Simulation summary

hydroxylated rutile SnO2(110), with 4.7 terminal OH and 4.7 bridging OH per nm², reaction O-H* + MoCl5 → O-MoCl4* + HCl at a full inhibitor layer of (dimethylamino)trimethylsilane (bound by SiMe3(NMe2) + H* → SiC3H9* + C2H7N; 2.3 per nm²), less one molecule per cell,, in-plane cell area 1.29 nm² / r2SCAN+rVV10 (remark: sensitive to the slab's thickness) / r‡(H–Cl) for the reacting atoms 1.52 angstrom / r‡(Mo–O) for the reacting atoms 1.87 angstrom / r‡(O–H) for the reacting atoms 1.26 angstrom / r‡(Mo–Cl) for the reacting atoms 2.66 angstrom
TiN(100) (clean surface), reaction [C6H5O3P]H* + MoCl5 → [C6H5O3P]MoCl4* + HCl at a full inhibitor layer of phenylphosphonic acid (bound by PhPO3H2 → PC6H6O3* + ½ H2; 4.5 per nm²), less one molecule per cell,, in-plane cell area 1.78 nm² / r2SCAN+rVV10 (remark: an unconfirmed saddle) / r‡(H–Cl) for the reacting atoms 1.30 angstrom / r‡(Mo–O) for the reacting atoms 2.11 angstrom / r‡(O–H) for the reacting atoms 2.19 angstrom / r‡(Mo–Cl) for the reacting atoms 2.72 angstrom
amorphous Al2O3 with 7.2×10¹⁴ OH/cm², reaction O-H* + MoCl5 → O-MoCl4* + HCl at a full inhibitor layer of trimethoxy(phenyl)silane (bound by SiPh(OMe)3 + H* → SiC8H11O2* + CH4O; 1.8 per nm²), less one molecule per cell,, in-plane cell area 1.11 nm² / r2SCAN+rVV10 (remark: one patch of a glass that a learned potential made; the slab has a lower form) / r‡(H–Cl) for the reacting atoms 1.49 angstrom / r‡(Mo–O) for the reacting atoms 1.88 angstrom / r‡(O–H) for the reacting atoms 1.29 angstrom / r‡(Mo–Cl) for the reacting atoms 2.84 angstrom
bare cubic-phase TaN(100) with a distortion, reaction [C4H9O3P]H* + MoCl5 → [C4H9O3P]MoCl4* + HCl at a full inhibitor layer of butylphosphonic acid (bound by BuPO3H2 → PC4H10O3* + ½ H2; 5.2 per nm²), in-plane cell area 1.54 nm² / r2SCAN+rVV10 (remark: the ideal slab's distortion is peculiar to this cell) / r‡(H–Cl) for the reacting atoms 1.32 angstrom / r‡(Mo–O) for the reacting atoms 2.72 angstrom / r‡(O–H) for the reacting atoms 2.71 angstrom / r‡(Mo–Cl) for the reacting atoms 2.55 angstrom
amorphous HfO2 with 6.7×10¹⁴ OH/cm², reaction O-H* + HfCl4 → O-HfCl3* + HCl at a full inhibitor layer of hexafluoroacetylacetone (enol) (bound by Hhfac + OH* → C5HO2F6* + H2O; 2.5 per nm²), less one molecule per cell,, in-plane cell area 1.19 nm² / r2SCAN+rVV10 (remark: one patch of a glass that a learned potential made; the reference layer relaxed to a lower form) / r‡(H–Cl) for the reacting atoms 1.30 angstrom / r‡(Hf–O) for the reacting atoms 1.95 angstrom / shortest reacting O–H distance at the TS (of 3) 0.97 angstrom / reacting O-H distance at the transition state, longest of 3 2.22 angstrom / r‡(Hf–Cl) for the reacting atoms 3.02 angstrom
amorphous SiO2 with 4.1×10¹⁴ OH/cm², reaction O-H* + MoCl5 → O-MoCl4* + HCl at a full inhibitor layer of octylphosphonic acid (bound by OctPO3H2 + OH* → PC8H18O3* + H2O; 4.1 per nm²), less one molecule per cell,, in-plane cell area 1.45 nm² / r2SCAN+rVV10 (remark: an unconfirmed saddle; one patch of a glass that a learned potential made; the reference layer relaxed to a lower form; the slab has a lower form) / r‡(H–Cl) for the reacting atoms 1.46 angstrom / r‡(Mo–O) for the reacting atoms 2.09 angstrom / r‡(O–H) for the reacting atoms 1.29 angstrom / r‡(Mo–Cl) for the reacting atoms 3.10 angstrom
bare W(110), reaction [C6H5O3P]H* + HfCl4 → [C6H5O3P]HfCl3* + HCl at a full inhibitor layer of phenylphosphonic acid (bound by PhPO3H2 → PC6H6O3* + ½ H2; 2.0 per nm²), 1.48 nm² cell / r2SCAN+rVV10 / r‡(H–Cl) for the reacting atoms 1.42 angstrom / r‡(Hf–O) for the reacting atoms 2.13 angstrom / r‡(O–H) for the reacting atoms 1.45 angstrom / r‡(Hf–Cl) for the reacting atoms 2.81 angstrom
(0001) surface of wurtzite CoO bearing 5.7 bridging OH groups per square nanometre, representing cobalt native oxide, reaction [C4H9O3P]H* + MoCl5 → [C4H9O3P]MoCl4* + HCl at a full inhibitor layer of butylphosphonic acid (bound by BuPO3H2 → PC4H10O3* + H*; 2.8 per nm²), in-plane cell area 1.40 nm² / r2SCAN+rVV10 (remark: an unconfirmed saddle; its electronic state is in doubt) / r‡(H–Cl) for the reacting atoms 1.38 angstrom / r‡(Mo–O) for the reacting atoms 1.94 angstrom / r‡(O–H) for the reacting atoms 1.47 angstrom / r‡(Mo–Cl) for the reacting atoms 3.53 angstrom